a-HfO2 (6.7 OH/nm²), tetraisopropoxohafnium adsorbed on a full inhibitor layer of acetic acid (bound by AcOH + OH* → C2H3O2* + H2O; 6.7 per nm²), lateral cell area: 1.19 nm² | r²SCAN+rVV10 (remark: crowded by its periodic images; one patch of a glass that a learned potential made) | minimum H(molecule)–O(inhibitor) distance: 2.26 Å | precursor Hf height above the top non-hydrogen atom of the undisturbed layer: 2.2 Å | Q_Bader(adsorbate): 0.00 e